Computed values

We ran DFT-r2SCAN on an O atom (neighbours Ga at 1.86 Å (which has 4 O), Zn at 1.94 Å (4 O), Zn at 1.94 Å (4 O), In at 2.40 Å (4 O); 3.03 Å from the defect) at an O vacancy (charge +1; the missing O was bonded to 2 In and 1 Ga; nearest metals In at 1.6 Å, In at 2.3 Å, Ga at 2.8 Å, Zn at 3.3 Å and Ga at 3.4 Å) in amorphous phase of In-Ga-Zn-O with 1:3:2 cation stoichiometry (remark: not checked against measurements; a learned potential made the glass; this form is never the stable one in HSE06) and found that its oxygen-17 isotropic hyperfine coupling (HFC) is -46.6 MHz, its ¹⁷O hyperfine tensor eigenvalue closest to zero is -36.4 MHz, its principal ¹⁷O hyperfine coupling constant of intermediate magnitude is -36.5 MHz and its largest-magnitude principal value of the ¹⁷O hyperfine tensor is -66.7 MHz.

We ran r²SCAN + transition-state theory with r²SCAN vibrations on a native Ca interstitial (Ca$_{\mathrm{i}}$) in CaSi$_{2}$ (R$\bar{3}$m, #166) (remark: this method missed its lab check on diffusion in compounds; a lower path may exist) and found that its lg D of the migrating defect in the [001] direction (c axis), D in cm² s⁻¹, 300 °C is -24.6.

We ran PBEsol on r²SCAN geometries on an extra Al atom in hydrogenated amorphous carbon (a-C:H) with 36% H (Fermi level at mid-gap) (remark: not checked against measurements; the glass is a bond-switching model; no lower charge was tried; charge or spin leaves the guest in some cells; an electronic state is unsure) and found that its energetically favored charge state is 0.00 e.

When a silicon dangling bond back-bonded to three silicon atoms near the interface of Si$_{2}$N$_{2}$O with Si(001) (1.0 Å into the Si from interface 2, total charge +1, reaction: Si-H → bare Si + H in a nearby bond) is calculated with HISS + transition-state theory with a kT/h prefactor (remark: one path at one site in one model; the products have a lower arrangement; the same calculation in HSE06 missed its lab check), the base-10 logarithm of the reverse rate constant (s⁻¹) including zero-point energy at 125 °C is 6.5 and the base-10 logarithm of the reverse rate constant (s⁻¹) including zero-point energy at 400 °C is 9.4.

When thermal ALD of Ru on Ru(0001) from RuF5, then CH3CH(CH3)OH (doses: 10 Pa for 2 s then 100 Pa for 10 s, with 5 s purges) is calculated with a mean-field microkinetic model on r²SCAN+rVV10//rev-vdW-DF2 (worse than guessing on published processes) (remark: this model missed its lab check; no growth of Ru; that may be false, as this functional puts deposition too far uphill), the net Ru atom uptake per ALD cycle at 100 °C is 0.00 atoms/nm², the net Ru atom uptake per ALD cycle at 200 °C is 0.00 atoms/nm², the net Ru atom uptake per ALD cycle at 300 °C is 0.00 atoms/nm² and the net Ru atom uptake per ALD cycle at 400 °C is 0.00 atoms/nm².

We ran PBE0-D3(BJ)//ωB97X-D3(BJ) on dissociative electron ionisation of an isolated SiFClI molecule giving neutral SiClI, F⁺ and 2 outgoing electrons (remark: not checked against measurements) and found that its E$_{th}$ (thermochemical, 0 K) is 22.10 eV.

We ran harmonic transition-state theory on RPBE//rev-vdW-DF2 on the reaction Ta(CH3O)* + H* → Ta* + CH3OH* on N-terminated ε-TaN(10-11) (remark: only an estimate, as no saddle converged) and found that its base-10 logarithm of the per-site forward rate constant in s⁻¹ at 200 °C and unit coverages is -23.9, its base-10 logarithm of the per-site forward rate constant in s⁻¹ at 300 °C and unit coverages is -17.6, its base-10 logarithm of the per-site forward rate constant in s⁻¹ at 400 °C and unit coverages is -13.2 and its base-10 logarithm of the per-site reverse rate constant in s⁻¹ at 300 °C and unit coverages is 5.8.

We ran PW6B95-D3(BJ)//ωB97X-D3(BJ) on gas-phase ligand exchange between RhCl(CO)$_{2}$ and SiH(CH$_{3}$)$_{3}$ to form RhH(CO)$_{2}$ and SiCl(CH$_{3}$)$_{3}$ (remark: not checked against measurements) and found that its enthalpy of the singlet transition state for step 2 of 2 relative to the separated reactants at 298 K is -52.9 kJ mol⁻¹.

When the reaction Pt(MeCp)(CH3)2* → Pt(CH3)2* + (MeCp)* on Si-terminated PtSi(011) (axes b < a < c) is calculated with r²SCAN+rVV10//rev-vdW-DF2 (remark: the same calculation in rev-vdW-DF2 missed its lab check; the barrier may be far too high, as the path may not begin at the reactant's lowest pose), the intrinsic activation energy of the surface step, from the adsorbed reactant is 0.67 eV.

When Mg on the Hf site (Mg$_{\mathrm{Hf}}$) in ordered Hf$_{0.5}$Zr$_{0.5}$O$_{2}$ (Pc, #7) (polar orthorhombic phase, Hf and Zr in alternate (001) planes, charge -2, atom: Zr with 7 O at 1.98 to 2.28 Å, 3.6 Å from the defect) is calculated with DFT-r2SCAN, the ground-state partial charge on zirconium from Bader analysis is 2.65 e and the Δq$_{Bader}$(Zr) relative to the pristine bulk is -0.02 e.

We ran PBEsol ΔSCF on HSE06 geometries on an O atom (bonded to 2 Si at 1.63 to 1.65 Å with an angle of 135°; 2.7 Å from the defect's centre; 1.2 Å into the amorphous SiO2 from the interface) at a Si dangling bond (backed by three Si, a centre of the Pb family) with N in place of the Si (charge 0; 1.1 Å into the Si from the interface) in a stack of SiO$_{2}$/Si(001) stack (structure 3) (remark: atoms' shifts narrowly missed their lab check; one small model of the interface) and found that its O 1s core-level shift with respect to the mean binding energy in the interior of a-SiO$_{2}$ without the defect is -0.63 eV, its O 1s ΔBE (initial-state part, ref. mean BE inside a-SiO$_{2}$ without the defect) is 0.13 eV and its final-state shift ΔE$_{FS}$(O 1s) vs. the mean line inside a-SiO$_{2}$ without the defect is -0.76 eV.

When gaseous SiHBrI2 (name: bromodiiodosilane) is calculated with ωB97M-V without VV10//ωB97X-D3(BJ) (remark: not checked against measurements), the α$_{iso}$ (static, electronic) is 17.3 Å³.

When a Zn atom (bonded to 4 O; 2.53 Å from the defect) at an O vacancy holding two H (charge +2; as one H on metal and a hydroxyl; the missing O was bonded to 1 In and 3 Zn; nearest metals Zn at 1.9 Å, Zn at 2.0 Å, Zn at 2.4 Å, In at 2.6 Å and Ga at 3.1 Å) in amorphous phase of In-Ga-Zn-O with 1:1:4 cation stoichiometry is calculated with DFT-r2SCAN (remark: not checked against measurements; a learned potential made the glass; without the cell's charged background, about 0.2 eV higher per unit of positive charge; with the core hole its sign may differ), the Zn 1s XPS binding energy shift (initial-state approximation) referenced to the mean of all Zn sites in the defect-free film is 0.37 eV and the initial-state contribution to the Zn 1s binding energy shift, referenced to the same atom with no defect present is 0.30 eV.

We ran ωB97M-V//ωB97X-D3(BJ) on the gas-phase ion-pair formation e⁻ + Ru(allyl)2 → Ru(allyl)⁺ + allyl⁻ + e⁻ (remark: not checked against measurements; unsure, as CCSD(T) disagrees; a ground state's spin is unsure) and found that its E$_{th}$ (thermochemical, 0 K) is 9.07 eV.

We ran ωB97X-D3(BJ) on gaseous CoOCl⁺ (quartet, cation of: chlorooxocobalt) (remark: a ground state's spin is unsure) and found that its Co–O distance is 1.553 angstrom, its Co–Cl distance is 2.007 angstrom and its angle between the Co–Cl and Co–O bonds is 108 degrees.

When the isolated neutral Sc–Ir diatomic system (zero of energy at infinitely separated atoms, lowest electronic state obtained) is calculated with scalar-relativistic LDA (remark: not checked against measurements), the two-body interaction energy at 0.7 Å separation is 660.8 eV, the two-body interaction energy at 0.8 Å separation is 377.6 eV and the two-body interaction energy at 0.9 Å separation is 219.6 eV.